## (0001)-oriented α-Al2O3 with a hydroxylated surface (15.3 bridging OH sites/nm²), band of the symmetric Si-Cl stretch of Cl bonded to Si (mixed with the motion of the slab's own bonds; one mode per cell) at the reacting site after the step O-H* + SiCl4 → O-SiCl3* + HCl, cell area 1.4 nm²
r2SCAN+rVV10 results
remark: the product may have lower forms
mean length of the stretching bonds: 2.061 Å
Cartesian force constant between the bond's two atoms (along the bond): 12.8 eV/Å²

## Al-doped layered hexagonal Zn0.67Mg0.33O with charge-compensating cation vacancies (Al on 12.5%, vacancies on 6.25% of cation sites), layers held flat, no applied stress, one SQS realization with cell contents Zn23Mg16Al6O48
HSE06 on r2SCAN+rVV10 geometries results
remark: not checked against measurements
highest filled level relative to the wurtzite phase's (aligned at the anions): -0.04 eV
lowest empty level relative to the wurtzite phase's (aligned at the anions): 0.14 eV

## TaN in P-62m, (10-11) surface, ε-phase structure, 17.1 Å slab, relaxed in the 1×1 cell, cut between atomic planes 0.53 Å apart, with N outermost on both sides, for the N atom 0.83 Å below the outermost atom
DFT-r2SCAN results
remark: r2SCAN probably overstates the clean faces' magnetism
outward displacement from the bulk site: 0.02 Å
lateral displacement from the bulk site: 0.06 Å
Bader charge: -1.65 e
shortest N-Ta distance: 2.012 Å

## α-cristobalite SiO2(101) with 4.9 single silanols per nm², Cl atom (in Cl3HOV; bonded to V; one of 2 alike) of the adsorbed product of the step O-H* + VOCl3 → O-VCl3(OH)*, coverage 0.61 per nm²
r2SCAN ΔSCF on r2SCAN+rVV10 geometries results
remark: not checked against measurements; the product may have lower forms
core-level Cl 2p3/2 binding-energy shift (relative to Cl bonded to V in gaseous VOCl3): -1.69 eV
initial-state part of the Cl 2p3/2 shift (relative to Cl bonded to V in gaseous VOCl3): -0.63 eV
final-state (screening) part of the Cl 2p3/2 shift (relative to Cl bonded to V in gaseous VOCl3): -1.06 eV

## β-Si3N4(0001) surface terminated with 6.0 NH2 and 6.0 NH per nm², band of the bend of NH bonded to two Si (2 modes per cell) at the reacting site before the step N-H* + SiCl4 → N-SiCl3* + HCl, cell area 1.5 nm²
DFT-PBEsol results
remark: such values missed their lab check in r2SCAN+rVV10
harmonic wavenumber (intensity-weighted mean): 1183 cm-1

## HfSiO4 in I41/amd, N on O's site next to Y on Hf's site, charge 0, Cs symmetry, local vibrational mode: the only one, mainly a stretch of Si-N, in a phonon gap
DFT-r2SCAN results
remark: its lab check passed, but had no case like this
isotope shift of the harmonic wavenumber (¹⁵N in place of ¹⁴N at the defect's N): -21.3 cm-1
isotope shift of the harmonic wavenumber (³⁰Si in place of ²⁸Si at a Si 1.75 Å from the defect's N): -5.7 cm-1

## a-In-Ga-O (cation ratio In:Ga = 3:1), O atom (bonded to 3 In and 1 Ga; 3.84 Å from the defect) at interstitial H (charge -1; as a hydroxyl; nearest metals In at 2.4 Å, In at 2.6 Å, In at 2.8 Å, In at 2.8 Å and In at 3.5 Å)
DFT-r2SCAN results
remark: not checked against measurements; a learned potential made the glass; it may ionize in a larger cell; metals trap two of the electrons, and in HSE06 such forms are almost never as stable as charge +1; includes a lasting rearrangement of the glass; without the cell's charged background, about 0.2 eV higher per unit of positive charge; with the core hole its sign may differ
initial-state O 1s binding-energy shift (relative to its element's mean in the defect-free film): 0.16 eV
initial-state O 1s binding-energy shift (relative to the same atom without the defect): -0.26 eV

## rearranged F-bearing amorphous HfO2 surface at an adsorbed HF coverage of 5.0 nm⁻², removal of one surface atom as HfF4(g), 1.20 nm² surface cell
rev-vdW-DF2//r2SCAN+rVV10 results
remark: not checked against measurements; a rebuilt layer, which a real surface needn't reach; an upper bound; one patch of a glass that a learned potential made
removal energy (at the easiest site found, with any ligands taken from the surface): 2.56 eV

## interstitial Si near the interface of Si4O5N2 on Si(001), 1.6 Å on the Si side of interface 1, coordinated by 5 Si at charge +2 and by 4 Si at charge -1
HISS results
remark: one site in one model; the defect moves or rebonds away from this site; its depth differs with its charge; the same calculation in HSE06 missed its lab check
effective correlation energy U (charge +1): 0.43 eV

## the reaction N2H4* → 2 NH2* on Mo(110) precovered with 6.2 I per nm², 1.12 nm² cell
harmonic transition-state theory on optB88-vdW//rev-vdW-DF2 results
remark: the same calculation in rev-vdW-DF2 missed its lab check on clean surfaces' barriers; only an estimate, as no saddle converged
log10 of the forward rate constant in s⁻¹ (200 °C): 7.4
log10 of the forward rate constant in s⁻¹ (300 °C): 8.5
log10 of the forward rate constant in s⁻¹ (400 °C): 9.3
log10 of the backward rate constant in s⁻¹ (300 °C, per site at unit coverages): -14.1

## InP in F-43m, Ga on P's site at the In core of the 30° Shockley partial, Burgers vector 1/6⟨112⟩, line along ⟨110⟩, glide plane (111), core structure: glide set, with its core atoms paired along the line, one defect per 16.7 Å of line
HSE06 on r2SCAN geometries results
remark: the same calculation in r2SCAN missed its lab check in Si
binding energy to the dislocation (positive if they attract, Fermi level 0.83 eV above the valence band): 1.37 eV
binding energy to the dislocation (positive if they attract, Fermi level 1.33 eV above the valence band): 0.63 eV

## W(CO)6 on mono-H-terminated Ge(100)-(2×1), both dimer atoms carrying one H each, not dissociated, surface concentration 0.78E14 cm-2
ωB97M-V//r2SCAN+rVV10 results
remark: not checked against measurements
adsorption energy (negative if bound): -0.54 eV

## clean Ta(110), reaction B2H6 → H* + B2H5* (dissociative adsorption), 1.23 nm² surface cell
rev-vdW-DF2//r2SCAN+rVV10 results
remark: not checked against measurements
reaction energy (from the separated reactants to the product, at the best site found): -2.07 eV

## regular Zn atom (as a self-trapping site) near the interface of amorphous HfO2 on amorphous InGaZn4O7, 6.8 Å into the amorphous InGaZn4O7 from interface 1, at a site bonded to 4 O, Fermi level at the VBM of amorphous InGaZn4O7
DFT-HSE06 results
remark: one site in one model; not checked against measurements
formation energy from the neutral site as built (charge 0): 0.00 eV

## amorphous In-Ga-Zn oxide (In:Ga:Zn = 4:2:3), O atom (bonded to 1 In and 2 Zn; 2.76 Å from the defect) at an O vacancy with one H 2.8 Å away (charge -1; as H on metal; the missing O was bonded to 3 In; the metals nearest to the vacant site are In at 1.9 Å, In at 2.0 Å, In at 2.5 Å, In at 3.1 Å and In at 3.2 Å)
DFT-r2SCAN results
remark: such values missed their lab check; a learned potential made the glass; metals trap two of the electrons, and in HSE06 such forms are almost never as stable as charge +1
quadrupole coupling C_Q of ¹⁷O: 5.72 MHz
field-gradient asymmetry η: 0.88

## CaO in Fm-3m, no. 225, decohesion between adjacent (110) planes, cleaved between atomic layers 1.69 Å apart, each surface terminated by both Ca and O
DFT-r2SCAN results
remark: not checked against measurements
relaxed work of separation (both faces together, in the 1×1 cell): 3.40 J/m²
rigid work of separation (both faces together, unrelaxed): 3.75 J/m²
peak traction (in rigid separation): 22.3 GPa
opening at the peak traction: 0.6 Å
rigid work of separation per broken bond: 0.95 eV